| Compound | Space group | Case | Method | Remark | Result |
|---|---|---|---|---|---|
| Ni2Ge | P-62m, hexagonal | - | r2SCAN meta-GGA | - | ρ 9.009 g/cc; average nearest-neighbor distance 2.369 Å; unit cell dimension a 6.495 Å; length of lattice vector c 2.876 Å; average distance from Ni to its 4 nearest neighbors 2.413 Å |
| Co3Te4 | R-3m, rhombohedral | - | rVV10 | - | average DOS within approximately ±0.4 eV of the Fermi level 0.899 states/eV per atom; spin polarisation near the Fermi level -23.67 %; highest spin magnetic moment among all atomic sites 0.667 μB |
| HfRuSi | Pnma | - | vdW-DF-cx | doubtful: it includes the strain energy of another functional's geometry | formation energy -0.91 eV per atom |
| Mg2MnI6 | P-31m | sheet, 1 layer | HISS | - | highest spin magnetic moment among all atomic sites 4.734 μB |
| B3P2Sb | P3m1 | neutral P vacancy (site 4 of 4), 48-atom cell | GGA-PBEsol | - | total magnetic moment per cell 1.023 μB |
| Pb3SnSe4 | - | film, in (110) orientation,, about 12 Å thick ({100} on the underlying cubic axes) | r2SCAN meta-GGA | - | valence band maximum below the vacuum level 4.25 eV |
| Pt2CuAl | I4/mmm, tetragonal | - | r2SCAN meta-GGA | - | unit cell dimension a 4.006 Å; length of lattice vector c 6.858 Å; ρ 14.51 g/cc; average nearest-neighbor distance 2.637 Å; shortest nearest-neighbor distance 2.637 Å |
| MgV4AlC2 | P-6m2, hexagonal | - | r2SCAN meta-GGA | - | average DOS within approximately ±0.4 eV of the Fermi level 0.620 states/eV per atom |
| SrSc4Zn5(101) surface | P4/mmm, tetragonal | 10.0 Å film | GGA-PBEsol | - | workfunction 3.41 eV |
| ScHfCo2(110) surface | P4/mmm, tetragonal | 6.6 Å film | DFT-LDA | doubtful | average DOS within approximately ±0.2 eV of the Fermi level 0.790 states/eV per atom |
| Ta3Ni2(110) surface | I4/mmm, tetragonal | 8.9 Å film | GGA-PBEsol | - | workfunction 4.70 eV |
| PdAuSb2 | - | film, in (10-10) orientation,, about 15 Å thick, with Sn for the outermost Sb | HSE06 hybrid DFT | - | computed band gap 0.00 eV |